Cs₂PtC₂ (P-3m1) / rSCAN / theoretical E_gap 1.30 eV
ZrCrCN (P3m1) / HSE03 / theoretical E_gap 0.00 eV
GaBP₂O₈ (P-4), periodic 2/2 multilayer / HSE06@PBE / theoretical E_gap 6.99 eV
Tl₂Al₂SSe₃ (P3m1) / HSE06 / theoretical E_gap 1.32 eV
GaSe, free-standing 2D crystal, bilayer, 0° twist, Se at the hollow site / LDA / theoretical E_gap 1.30 eV
ordered Al₀.₅Ga₀.₅N (P3m1), periodic 1/1 multilayer / WC / theoretical E_gap 2.82 eV
Pt₄S₃Se₄Te (P3m1) / HSEsol / theoretical E_gap 0.00 eV
Cs₄LiAgBi₂ (Amm2), periodic 2/2 multilayer / HSE06@PBE / theoretical E_gap 1.12 eV
GaAlAsP (Pm), periodic 3/3 multilayer / PBE / theoretical E_gap 1.18 eV
ordered SnS₀.₅Se₀.₅ (Pmn2₁) / GW (G0W0 from PBE) / theoretical E_gap 1.01 eV
ordered Hf₀.₅Zr₀.₅N (C2/m) / PBEsol / theoretical E_gap 0.00 eV
Cd₃ZnTe₂Se₂ (Pm) / PBEsol / theoretical E_gap 0.38 eV